H-covered Si(001)-(2×1) with unrebonded SB step edges, apart from the reacting sites, reaction CH3* + H* → CH4(g) (recombinative desorption) at two neighbouring atoms of a step's edge (Si-CH3 and Ge-H), 4.73 nm² cell by HSE06-D3(BJ)//r²SCAN+rVV10 with a ωB97M-V cluster correction (remark: r2SCAN+rVV10 missed its lab check on barriers; a spin crossing wasn't calculated; a state with two lone dangling bonds may have a lower, spin-polarized form) → reaction barrier 3.00 eV
isolated neutral Al–Hg diatomic system, lowest electronic state found, relative to the separate atoms by scalar-relativistic MP2 (remark: not checked against measurements) → interatomic potential at 2 Å 1.925 eV, interatomic potential at 2.2 Å 0.651 eV, interatomic potential at 2.4 Å 0.063 eV, interatomic potential at 2.6 Å -0.199 eV
B-doped wurtzite AlN with B on 8.33% of cation sites, (0001) film at -1% biaxial strain, one quasi-random Al44B4N48 cell, uniform polarization reversal through the layered hexagonal structure by DFT-r2SCAN → ½ΔP on switching, c-axis component 143.2 μC/cm²
amorphous In-Ga-Zn oxide (In:Ga:Zn = 5:1:3), Ga atom (bonded to 4 O at 1.83 to 1.88 Å), defect-free, quenched sample 3 by LAK on r²SCAN geometries (remark: such values missed their lab check; a learned potential made the glass) → ⁷¹Ga NMR quadrupolar coupling parameter C_Q 6.2 MHz
H interstitial in an amorphous In-Zn mixed oxide (In:Zn = 5:1 by moles of metal), charge 0, with H bonded to Zn at 1.75 Å, In at 2.10 Å, and 2.29 Å from the nearest O by DFT-r2SCAN (remark: a learned potential made the glass) → QB(H) -0.28 e
B on Si's site with added H near the interface of SiO2 on Si(001), 3.7 Å into the Si from interface 1 by TASK (remark: one site in one model; one charge is only metastable; the passivant doesn't stay bonded at the defect; its depth differs with its charge; the same calculation in HSE06 missed its lab check) → Et − Ev (0/-1), Si 1.19 eV, Et − Ev (-1/-2), Si 1.33 eV
CH3NH* → CH2NH* + H* on the Si/Ti-terminated C54-TiSi2(131) surface (lattice parameters a < b < c) by harmonic transition-state theory on rev-vdW-DF2 (remark: this method missed its lab check on barriers; the barrier may be too low, as DFT didn't follow the whole path) → 200 °C forward rate constant, log10(k/s⁻¹) 3.3, 300 °C forward rate constant, log10(k/s⁻¹) 4.9, 400 °C forward rate constant, log10(k/s⁻¹) 6.0, log10 of the site-normalized backward rate constant in s⁻¹ at unit coverages, 300 °C 6.0
reaction of adsorbed SiH4 with adsorbed F to form adsorbed SiH3 and adsorbed HF on the Si-terminated (110) facet of Mo3Si by RPBE//rev-vdW-DF2 → E_act vs. separately adsorbed reactants 1.66 eV
gaseous Au(NH3), name: amminegold by ωB97M-V//ωB97X-D3(BJ) (remark: not checked against measurements) → vertical ionization energy 6.82 eV, adiabatic ionization potential 6.61 eV, vertical electron affinity (VEA) 0.52 eV
NbI4⁺ + I + 2e⁻ channel in electron ionization of gaseous NbI5 by PBE0-D3(BJ)//ωB97X-D3(BJ) (remark: not checked against measurements) → minimum energy thermochemically required for the reaction at 0 K 8.57 eV
Si nitride Si-N bond cleavage by HF + H3O⁺ (Si(NH2)2(OH)-NH2 cluster, water as solvent), 3 further explicit waters, etchant at 1 mol/L, its parts already together, associative path by r²SCAN-D4/SMD//B3LYP-D4 (remark: this method missed its lab check; another path, with a much lower barrier, may be taken instead; ωB97M-V's Si-N barriers are far below those from measured etch rates) → maximum Gibbs energy rise from the reactants or any minimum to a later transition state at 25 °C 50.9 kJ mol⁻¹, log10 of the Eyring rate constant per bond (s⁻¹) at 25 °C and 1 M preassociated etchant 3.9
isolated neutral Zr–Xe diatomic system, lowest electronic state found, head-on collision, by centre-of-mass energy by scalar-relativistic PBE0 (remark: not checked against measurements) → turning-point distance for a collision energy of 1000 eV 0.708 Å, turning-point distance for a collision energy of 3000 eV 0.504 Å
the reaction HCO* → CH* + O* on Pt(111) by r²SCAN+rVV10//rev-vdW-DF2 (remark: not checked against measurements) → energy of reaction with all species adsorbed separately 0.00 eV
zinc blende Ga0.75Sc0.25N with La on 2.08% of the cation sites, stress-free, one quasi-random Ga35Sc12LaN48 cell by DFT (LDA) (remark: not checked against measurements) → energy referenced to the wurtzite polymorph 55.2 meV per formula unit
amorphous-phase InGaZnO4, Ga atom (neighbours O at 1.85, 1.85 and 1.90 Å; H at 1.60 Å; nearest metal Zn at 3.05 Å; 1.6 Å from the defect) at an O vacancy holding one H (charge +1; as H on metal; the missing O was bonded to 1 Ga and 2 Zn; nearest metals Ga at 1.7 Å, Zn at 2.2 Å, Zn at 2.3 Å, Ga at 3.2 Å and Ga at 3.4 Å) by LAK ΔSCF on r²SCAN geometries (remark: not checked against measurements; a learned potential made the glass; without the cell's charged background, about 0.2 eV higher per unit of positive charge) → ΔBE(Ga 2p) relative to the Ga mean in the defect-free film 0.03 eV
gas-phase dissociative ionization e⁻ + PhNMe2 → Ph⁺ + NMe2 + 2 e⁻, parent molecule: N,N-dimethylaniline by PBE0-D3(BJ)//ωB97X-D3(BJ) → minimum energy thermochemically required for the reaction at 0 K 12.16 eV
NiCl2(10-14) with one added NiCl2 unit, reaction Ni* + 2 Cl* + Hhfac(g) → NiCl(hfac)(g) + HCl(g) at the added Ni atom (originally bonded to 4 Cl), 1.44 nm² cell by r²SCAN+rVV10 (remark: this method missed its lab check on which materials etch) → ΔE_overall per atom removed 1.18 eV
C5Me5H adsorbed on α-cristobalite SiO2(101) with 4.9 single silanols per nm², coverage 0.61 per nm², intact by RPBE-D3//r²SCAN+rVV10 (remark: the same calculation in r2SCAN+rVV10 missed its lab check) → E_ads (negative for stable adsorption) -0.84 eV
Ta(C2H5)Br4 adsorbed on the Al-terminated Al3Ta(110) surface by RPBE//rev-vdW-DF2 (remark: the same calculation in rev-vdW-DF2 missed its lab check) → formation energy (reference phases: Ta(s), HBr(g), CH4(g), H2(g)) -1.80 eV
Ta2N (space group P-31m), vacancy-mediated Ag diffusion, on Ta's site, paired with a vacancy of Ta by RPBE on r²SCAN geometries (remark: not checked against measurements) → vacancy–solute binding energy, positive for attraction 0.42 eV
formation of neutral [Zn(HPO4)(H2O)5] and H⁺ from the [Zn(H2PO4)(H2O)5]⁺ cation in water, ligand, in any protonation state: phosphate by ωB97M-V/C-PCM//B3LYP-D4 with no outer waters and a literature proton hydration energy (remark: the same calculation in ωB97M-V/SMD missed its lab check) → pKa value at 25 °C 3.9
gaseous SiH2FI, name: fluoroiodosilane by ωB97M-V//ωB97X-D3(BJ) → energy change on structural relaxation of the cation after vertical ionization -0.28 eV
β-Si3N4 (space group P63/m), vanadium atom occupying a Si lattice site, charge -1, 2 unpaired electrons, no free-carrier scattering, averaged over directions by PBEsol (partly with r²SCAN force constants) + T-matrix and Boltzmann transport (remark: the same calculation in r2SCAN missed its lab check on dopants that give free carriers; the defect's scattering is probably a little low; leaves out scattering by the defect's spin or reorientation; this method makes the pure crystal's conductivity far too high; a defect's relative effect may be much too large) → critical defect concentration for a 10% drop in κL at 300 K 4.1e+18 cm⁻³, critical defect concentration for a 50% drop in κL at 300 K 6.1e+19 cm⁻³
GaAl7N8 (space group Cm), H in an interstitial position (H_i), an ordered alloy by DFT-HSE06 (remark: a lower state may be missing) → highest stable charge state 1 e, lowest thermodynamically stable charge state -1 e